* orthorhombic C₄H₅N₂SCl [Cmcm]: r²SCAN+rVV10 me* (DOS) 4.3 m_0, electron effective density of states (Nc) at 300 K 2.2e+20 per cm³, energy difference between the first and second conduction bands 0.20 eV, mh* 3.1 m_0, DOS effective mass m*_DOS (holes) 5.0 m_0, Nv at 300 K 2.8e+20 per cm³
* tetragonal Sc₄Co₃In [P4/mmm]: r²SCAN modulus of rigidity 61.0 GPa, elastic modulus 150 GPa, Poisson's ratio 0.23, crystal density 5.64 g/cm^3, incompressibility K 90.8 GPa, Ranganathan–Ostoja-Starzewski anisotropy index 0.14
* trigonal Sc₃AuZn₂ [P3̄m1]: r²SCAN ε2^inter(0.5 eV) 59, ε2^inter(0.75 eV) 23, ε2^inter(1 eV) 12, ε2^inter(1.25 eV) 12, ε2^inter(1.5 eV) 15, ε2^inter(2 eV) 13
* Sc4PTe2Se [P2/m]: r²SCAN Fermi-level density of states 0.49 per eV per atom